Calculated properties

* amorphous In-Ga-Zn-O (In:Ga:Zn = 2:1:1), Zn atom (bonded to 4 O; 2.76 Å from the defect) at an O vacancy (charge +2; the missing O was bonded to 1 In, 1 Ga and 2 Zn; nearest metals Zn at 1.9 Å, In at 2.4 Å, Zn at 2.8 Å, Ga at 2.8 Å and Ga at 3.6 Å): HSE06 on r2SCAN geometries (remark: such values missed their lab check; a learned potential made the glass; includes a lasting rearrangement of the glass) C_Q(⁶⁷Zn) 27.1 MHz
* amorphous In-Ga-Zn-O (In:Ga:Zn = 1:1:2), Zn atom (bonded to 4 O at 1.92 to 2.15 Å), defect-free quenched configuration #6: r2SCAN with semicore states (remark: such values missed their lab check; a learned potential made the glass) C_Q(⁶⁷Zn) -24.3 MHz
* amorphous In-Ga-Zn oxide (In:Ga:Zn = 5:1:3), Zn atom (bonded to 5 O at 2.01 to 2.11 Å), defect-free, quenched sample 3: HSE06 on r2SCAN geometries (remark: such values missed their lab check; a learned potential made the glass) C_Q(⁶⁷Zn) 21.0 MHz
* amorphous In-Ga-Zn-O (In:Ga:Zn = 4:2:3), Zn atom (with a share of the trapped electrons; neighbours O at 1.96, 1.96 and 2.05 Å; nearest metal In at 2.74 Å; 2.91 Å from the defect) at interstitial H (charge -1; as a hydroxyl; nearest metals Zn at 2.3 Å, Ga at 2.5 Å, Zn at 2.6 Å, In at 2.8 Å and Zn at 2.9 Å): DFT (r2SCAN) (remark: such values missed their lab check; a learned potential made the glass; it may ionize in a larger cell; metals trap two of the electrons, and in HSE06 such forms are almost never as stable as charge +1; includes a lasting rearrangement of the glass) C_Q(⁶⁷Zn) -14.6 MHz, EFG tensor asymmetry 0.22
* amorphous In-Ga-Zn-O (In:Ga:Zn = 1:4:1), Zn atom (bonded to 4 O; 2.53 Å from the defect) at interstitial H (charge -1; as a hydroxyl; nearest metals Ga at 2.4 Å, Zn at 2.5 Å, Zn at 2.5 Å, Ga at 2.8 Å and In at 3.0 Å): DFT (r2SCAN) (remark: such values missed their lab check; a learned potential made the glass; it may ionize in a larger cell; metals trap two of the electrons, and in HSE06 such forms are almost never as stable as charge +1) C_Q(⁶⁷Zn) 39.6 MHz, EFG tensor asymmetry 0.51
* amorphous InGaZnO4 of low density (5.24 g/cm³), Zn atom (bonded to 5 O at 1.93 to 2.39 Å), defect-free, quenched sample 2: DFT (r2SCAN) (remark: such values missed their lab check; a learned potential made the glass) C_Q(⁶⁷Zn) -24.5 MHz, EFG tensor asymmetry 0.84
* amorphous In-Ga-Zn-O (In:Ga:Zn = 2:2:1), Zn atom (bonded to 4 O; 3.74 Å from the defect) at interstitial H (charge -1; as H on metal; nearest metals Zn at 1.6 Å, In at 1.9 Å, In at 3.0 Å, Zn at 3.3 Å and Zn at 3.3 Å): HSE06 on r2SCAN geometries (remark: such values missed their lab check; a learned potential made the glass; usually not the lowest form at this charge; includes a lasting rearrangement of the glass; the sign means little, as η is near 1) C_Q(⁶⁷Zn) -20.6 MHz
* amorphous In-Ga-Zn-O (In:Ga:Zn = 1:3:2), Zn atom (bonded to 5 O at 2.01 to 2.19 Å), defect-free quenched configuration #5: HSE06 on r2SCAN geometries (remark: such values missed their lab check; a learned potential made the glass) C_Q(⁶⁷Zn) -18.7 MHz